First-principles data

When orthorhombic Co2Si (100)/triclinic HfZrO4 (001) [baddeleyite (001)] is calculated with r²SCAN+rVV10 (remark: this method failed a lab check: work of separation), the work per unit area to separate the interface into two free surfaces is 2.25 J/m^2.
When rock-salt MgO (100)/tetragonal CuGaS2 (110) is calculated with r²SCAN+rVV10, the work per unit area to separate the interface into two free surfaces is 0.438 J/m^2, the minimum atom–atom distance between film and substrate is 1.92 Å and the interfacial dipole shift is -1.23 eV.
When monoclinic ZrSe3 (001)/cuprite Cu2O (110) is calculated with r²SCAN+rVV10, the work per unit area to separate the interface into two free surfaces is 0.788 J/m^2, the minimum atom–atom distance between film and substrate is 2.28 Å and the interfacial dipole shift is 0.222 eV.
When η′-Cu6Sn5 (001)/fcc Cu (100) is calculated with r²SCAN+rVV10, the work per unit area to separate the interface into two free surfaces is 2.52 J/m^2, the minimum atom–atom distance between film and substrate is 2.43 Å and the contact potential difference (CPD) is -0.251 eV.
We ran r²SCAN+rVV10 on triclinic HfZrO4 (110) [baddeleyite (110)]/triclinic CaGe2O5 (10-1) and found that its work per unit area to separate the interface into two free surfaces is 1.75 J/m^2, its minimum atom–atom distance between film and substrate is 1.75 Å and its interfacial dipole shift is -2.47 eV.
We ran r²SCAN+rVV10 on hexagonal Zr (0001)/hexagonal ScAl3C3 (10-10) (remark: this method failed a lab check: work of separation) and found that its work per unit area to separate the interface into two free surfaces is 2.01 J/m^2.
When cubic TiN (100)/orthorhombic Rb2S3 (010) is calculated with r²SCAN+rVV10 (remark: this method failed a lab check: work of separation), the work per unit area to separate the interface into two free surfaces is 0.872 J/m^2.
We ran r²SCAN+rVV10 on Ir(001) on ZnO(10−10) (wurtzite structure) (remark: this method failed a lab check: a work of adhesion's change between two substrates) and found that its reversible work per unit area to separate the interface into two free surfaces is 2.28 J/m^2, its interfacial work of adhesion (bounded above by 2γ of the metal) is 2.28 J/m^2 and its θc is 111 deg.